Simulation summary

| formula | symmetry | case | method | change in total magnetic moment [Bohr magnetons] |
|---|---|---|---|---|
| CrP2O7 | P21 | neutral O vacancy, site 2a at 0.28 0.14 0.01, O-rich | r2SCAN+U | 2 |